Computed values

Compound & Case & Method & Remark & Result \\
\hline
O diffusion along the coincidence interface of Cu(111) with Ta-terminated trigonal Ta2N(0001) & matched at 13:9 surface cells, rotated by 13.9°, Ta2N strained by -1.2% and -1.2% & PBEsol & the same calculation in r2SCAN missed its lab check; an idealized interface & migration barrier of the interstitial O (along [-101]) 1.38 eV; migration barrier of the interstitial O (along [1-21]) 1.38 eV \\
O diffusion along the metastable form of the coincidence interface of Mo(110) with two sheets of graphene & matched at 16:22 surface cells, rotated by 6.2°, graphene strained by -0.1% and -2.6% & rev-vdW-DF2 & the same calculation in r2SCAN missed its lab check; an idealized interface; some host atoms leave their sites in the lowest form; the clean interface may be only metastable & migration barrier of the interstitial O (along [-111]) 1.77 eV; migration barrier of the interstitial O (along [1-12]) 1.77 eV \\
diffusion of oxygen atoms along the Σ9 coincidence-site-lattice symmetric tilt boundary (221)[1-10] in fcc gold & - & RPBE & the same calculation in r2SCAN missed its lab check & migration barrier of the interstitial O (along [1-10]) 0.20 eV; migration barrier of the interstitial O (along [11-4]) 0.62 eV \\
O diffusion along the coincidence interface of Mo(110) with TiN(001) & matched at 12:10 surface cells, rotated by 26.2°, TiN strained by -1.9% and -4.1% & PBEsol & the same calculation in r2SCAN missed its lab check; an idealized interface & migration barrier of the interstitial O (along [-111]) 1.38 eV; migration barrier of the interstitial O (along [1-12]) 1.38 eV \\